Calculated properties

Cs₄Na₂AsP (P6̄m2, #187) by HSE06 (remark: doubtful: it relaxed to a cell whose proportions differ from the given one's by over 8%) => ΔHf -0.31 eV per atom
InGa3Al4P8 (R3m) by r²SCAN => ΔHf -0.60 eV per atom
MgCo₅ (P6̄2m, #189) by HSE06 (remark: doubtful) => ΔHf 0.06 eV per atom
HfPtPdZn (I4̄m2, #119) by r²SCAN => ΔHf -0.85 eV per atom
ordered In₂Se₂.₅S₀.₅ (Pm, #6) by r²SCAN => ΔHf -0.69 eV per atom
HfPtZn₂ (F4̄3m, #216) by LDA => ΔHf -0.58 eV per atom
TaW₅Rh₂ (P4̄m2, #115) by rVV10 => ΔHf 0.02 eV per atom
ZrV₂CN₂ (Imm2, #44) by RPA@r2SCAN => ΔHf -1.03 eV per atom
TlInS (Cmcm, #63) by LDA (remark: doubtful: it includes the strain energy of another functional's geometry) => ΔHf -0.33 eV per atom
La₂Lu₂PSbBi₂ (P2/m, #10) by GGA-PBEsol => ΔHf -1.04 eV per atom
NaMg₂AlS₄ (I4̄2m, #121) by r²SCAN => ΔHf -1.53 eV per atom
Mg₂AsN₃ (Cmc2₁, #36) by LDA => ΔHf -0.75 eV per atom
MgHgSeTe (P3m1, #156) by GGA-PBEsol => ΔHf -0.57 eV per atom
BaIn2O4 (I41/amd) by HSE06 => ΔHf -1.91 eV per atom
W₂AuPd₃ (Pmm2, #25) by HSE06 => ΔHf 0.05 eV per atom
MgGeO3 (P21/m) by rev-vdW-DF2 => ΔHf -2.29 eV per atom [experiment: MgGeO3 (phase not stated): formation enthalpy -1208.3 kJ/mol (298 K)]
ZrSiC₂ (Pmn2₁, #31) by PET-OMAD-S (machine-learned potential) => ΔHf -0.21 eV per atom
xenotime YPO₄ (I4₁/amd, #141) by LDA => ΔHf -3.39 eV per atom
BeCu₂SiS₄ (I4̄2m, #121) by optB88-vdW (remark: doubtful: it includes the strain energy of another functional's geometry) => ΔHf -0.74 eV per atom
LiGeP (R3m) by PET-OMAD-S (machine-learned potential) => ΔHf -0.17 eV per atom
In₂SiS (R3̄m, #166) by RPA@r2SCAN => ΔHf -0.08 eV per atom
In₄GaAsSb₄ (R3m, #160) by optB88-vdW (remark: doubtful: it includes the strain energy of another functional's geometry) => ΔHf -0.11 eV per atom
NaAgLiSb (P63mc) by vdW-DF-cx => ΔHf -0.32 eV per atom
elpasolite K₂NaCuF₆ by MS1 => ΔHf -2.41 eV per atom